DFT results

When Sb4AsTe4 in P-3m1 is calculated with r²SCAN, the root mean square Fermi velocity is 7.98 10⁵ m/s, the a-axis plasma frequency is 5.15 eV, the intraband plasma frequency for b-axis polarisation is 5.15 eV and the ωp,c is 3.90 eV.
We ran r²SCAN on TaSiAs in P4/nmm and found that its root mean square Fermi velocity is 4.45 10⁵ m/s, its a-axis plasma frequency is 2.59 eV, its intraband plasma frequency for b-axis polarisation is 2.59 eV and its ωp,c is 3.05 eV.
We ran r²SCAN on LiMoN2 in P63/mmc, #194 and found that its root mean square Fermi velocity is 3.38 10⁵ m/s, its a-axis plasma frequency is 4.66 eV, its intraband plasma frequency for b-axis polarisation is 4.66 eV and its ωp,c is 3.14 eV.
When molybdenum monoboride in I41/amd, #141 is calculated with r²SCAN, the root mean square Fermi velocity is 6.32 10⁵ m/s, the a-axis plasma frequency is 5.92 eV, the intraband plasma frequency for b-axis polarisation is 5.92 eV and the ωp,c is 4.78 eV.
We ran r²SCAN on Ta2Pb2CS2 in R-3m, #166 and found that its root mean square Fermi velocity is 6.78 10⁵ m/s, its a-axis plasma frequency is 5.83 eV, its intraband plasma frequency for b-axis polarisation is 5.83 eV, its ωp,c is 2.62 eV and its mean in-plane plasma energy ħω_p from r²SCAN is 5.83 eV.
When Fe5AlSi4 in P4/mmm, #123 is calculated with r²SCAN, the root mean square Fermi velocity is 5.83 10⁵ m/s, the a-axis plasma frequency is 4.38 eV, the intraband plasma frequency for b-axis polarisation is 4.38 eV and the ωp,c is 3.20 eV.
When In2MoS2 in R-3m, #166 is calculated with r²SCAN, the root mean square Fermi velocity is 8.21 10⁵ m/s, the a-axis plasma frequency is 6.11 eV, the intraband plasma frequency for b-axis polarisation is 6.11 eV, the ωp,c is 1.29 eV and the mean in-plane plasma energy ħω_p from r²SCAN is 6.11 eV.
When W3Mo in Fm-3m, #225 is calculated with r²SCAN, the root mean square Fermi velocity is 8.75 10⁵ m/s.